With MACE-MPA-0 (machine-learned potential), we obtain for MnNiFe₆Co₆ intermetallic in Amm2, No. 38 a transverse acoustic velocity v_T in polycrystalline form of 2.893 km/s and an elastic Debye temperature θ_D of 426.5 K.
Calculations on a (101̄1)-oriented surface of tantalum indium selenide (Ta₃In₂Se₆) in R32, No. 155 (5.0 Å slab) with vdW-DF3-opt1 (remark: doubtful: it includes the strain energy of another functional's geometry) yield a specific surface energy of 0.92 J/m2.
With hybrid DFT (HSE06), we obtain for a neutral hafnium monovacancy (site 1 of 2) in Hf₄MoC₃N₂ in R3̄m, No. 166 (30-atom supercell) a density of electronic states g(E) within roughly 0.4 eV on either side of the Fermi level of 0.172 states/eV per atom.
With DFT-PBEsol, we obtain for platinum replacing copper in orthorhombic SrCuO₂ (site fraction 1/8) a density of electronic states g(E) within roughly 0.4 eV on either side of the Fermi level of 0.205 states/eV per atom.
With BLYP, we obtain for NbPd in P4/mmm (remark: doubtful: it includes the strain energy of another functional's geometry) an E_f of -0.22 eV/atom.
With hybrid DFT (HSE06), we obtain for lead tin mercury telluride (Pb₃Sn₂HgTe₆) in Pm, No. 6 (remark: doubtful: the cells may differ in a second way, such as a distortion that only some of them made, so their differences needn't come from the stated change) a density of electronic states g(E) within roughly 0.4 eV on either side of the Fermi level of 0.091 states/eV per atom.
With DFT-PBEsol, we obtain for a (100)-oriented surface of Sc₃AsTe in P2₁/m, No. 11 (19.2 Å slab) a specific surface energy of 1.03 J/m2.
Calculations on gallium replacing zinc in Nb₃Zn intermetallic in Pm3̄n, No. 223 (site fraction 1/8) with PET-MAD-S 1.6 (machine-learned potential) yield an energy of substitution of -0.90 eV.
Calculations on a (110)-oriented surface of rocksalt NpTe (6.5 Å slab) with DFT-PBEsol yield an average nearest-neighbour interatomic distance of 3.009 Å, an extent of the slab's atomic coordinates along the surface normal of 4.596 Å and a separation of the closest pair of atoms of 2.959 Å.
With HSE12s, we obtain for barium niobium nitride (Ba₂NbN₃) in C2/c, No. 15 a theoretical smallest direct gap of 3.002 eV.
Calculations on Pd₃Au₂In₂ intermetallic in R3̄m, No. 166 with DFT (r2SCAN) yield a density of electronic states g(E) within roughly 0.4 eV on either side of the Fermi level of 0.325 states/eV per atom.
With hybrid DFT (HSE06), we obtain for the (100) surface of KCuO2 in Cmcm (6.7 Å film) a theoretical smallest direct gap of 2.522 eV.
Calculations on MnGaGe in P4/nmm with PET-OMat-S (machine-learned potential) yield a mean atomic volume of 15.1 Å³/atom.
Calculations on lanthanum platinum germanide (LaPtGe₂) in Cmcm, No. 63 with hybrid DFT (HSE06) yield a density of electronic states g(E) within roughly 0.4 eV on either side of the Fermi level of 0.308 states/eV per atom, a polycrystalline shear modulus in the Voigt-Reuss-Hill approximation of 52.19 GPa, an E_Hill of 135.0 GPa, an isotropic Poisson ratio (VRH) of 0.293, a polycrystalline longitudinal sound velocity of 4.336 km/s and a transverse acoustic velocity v_T in polycrystalline form of 2.346 km/s.
With DFT (r2SCAN), we obtain for Hf₂Nb₂Ta₃TiC₈ in P1, No. 1 a calculated density of 11.25 g/cm³, an average nearest-neighbour interatomic distance of 2.224 Å, an a-axis lattice constant of 5.504 Å, a lattice constant b of 6.354 Å, a cell parameter along the c axis of 6.355 Å and a mean Ti–neighbor distance (6 nearest neighbors) of 2.220 Å.
With DFT (r2SCAN), we obtain for a (110)-oriented surface of calcium titanium tin oxide (Ca₂Ti₂SnO₈) in C2/m, No. 12 (15.8 Å slab) a CBM depth below vacuum of 3.00 eV.
Calculations on a neutral hafnium monovacancy in HfZrTiPd₂Ni₂As₄ in Pm, No. 6 (supercell size: 44 atoms, reference: pure elements) with DFT (r2SCAN) yield an E_f of 3.30 eV.
With hybrid DFT (HSE06), we obtain for a neutral gallium monovacancy in Zr₄GaAl intermetallic in P4/mcc, No. 124 (supercell size: 24 atoms, reference: pure elements) (remark: doubtful: it includes the strain energy of another functional's geometry) an E_f of 2.70 eV.
Calculations on yttrium replacing terbium in TbAl₂ intermetallic in Fd3̄m, No. 227 (Y doping level: 12.5%) with r2SCAN+SOC yield a density of electronic states g(E) within roughly 0.4 eV on either side of the Fermi level of 0.780 states/eV per atom, a net spin magnetization integrated over the cell of 44.93 Bohr magnetons, a highest spin moment of any atom of 5.981 Bohr magnetons and a maximum absolute site-resolved orbital moment m_orb of 0.651 Bohr magnetons.
With HSE03+SOC, we obtain for a (010)-oriented surface of cesium lithium iodide (Cs₂Li₃I₅) in C2/m, No. 12 (7.0 Å slab) a theoretical electronic band gap of 4.05 eV.
Calculations on arsenic replacing sulfur (next to 1 Mg and 3 Mn) in magnesium chromium manganese sulfide (Mg₂CrMn₃S₈) in R3̄m, No. 166 (site fraction 1/16) with r2SCAN-L yield a density of electronic states g(E) within roughly 0.4 eV on either side of the Fermi level of 0.318 states/eV per atom, a spin polarization P close to the Fermi level of 95.07 %, a net spin magnetization integrated over the cell of 29 Bohr magnetons and a highest spin moment of any atom of 3.892 Bohr magnetons.
With DFT (LDA), we obtain for a neutral barium monovacancy in barium titanium oxide (BaTiO₃) in Pm, No. 6 (30-atom supercell) (remark: doubtful: the moment doesn't fit the electron count, so bands are partly filled on this k-mesh) a net spin magnetization integrated over the cell of 1.031 Bohr magnetons and a highest spin moment of any atom of 0.092 Bohr magnetons.
With DFT-PBEsol, we obtain for a (110)-oriented surface of ScSbSe in P4/nmm, No. 129 (10.7 Å slab) a density of electronic states g(E) within roughly 0.2 eV on either side of the Fermi level of 0.446 states/eV per atom.
With DFT-PBEsol, we obtain for Sn substituting for V in Cs2AgVS4 in Fddd (1 in 4) an a-axis lattice constant of 5.863 Å, a lattice constant b of 13.82 Å, a cell parameter along the c axis of 24.08 Å, an avg. dopant–NN distance (4 neighbors) of 2.400 Å and a volume change per atom of 2.010 %.
With MACE-MPA-0 (machine-learned potential), we obtain for Ta₅Mo₄Co intermetallic in P4/mmm, No. 123 a lowest q = 0 optical phonon frequency ν_opt (minus sign if imaginary) of 36.46 cm-1.
Calculations on KNaCuS2 in Cmc21 with PET-OMAD-S (machine-learned potential) yield an elastic Debye temperature θ_D of 290.6 K.
With MS0, we obtain for Zr₃C₂S in P6₃/mmc, No. 194 a density of electronic states g(E) within roughly 0.4 eV on either side of the Fermi level of 0.203 states/eV per atom.
Calculations on a neutral Pt vacancy (site 3 of 4) in YSc2Pt9 in P4/mmm (24-atom cell, from the pure elements) with DFT (r2SCAN) yield an E_f of 2.25 eV.
Calculations on a sheet of Bi2Sb2Se3Te3 with hybrid DFT (HSE06) yield an ionization potential of 5.68 eV.
With BLYP, we obtain for neutral yttrium on the lanthanum site (site 1 of 3) in lanthanum yttrium antimonide (La₅Y₃Sb₈) in R3̄m, No. 166 (supercell size: 32 atoms, reference: pure elements) (remark: doubtful: it includes the strain energy of another functional's geometry) an E_f of -0.06 eV.
With DFT-PBEsol, we obtain for zirconium nickel oxide (Zr₃NiO) in Cmcm, No. 63 an E_f of -1.39 eV/atom.
With MACE-MPA-0 (machine-learned potential), we obtain for TiCo₂Al₃ intermetallic in P4/mmm, No. 123 a bulk modulus B of 170 GPa.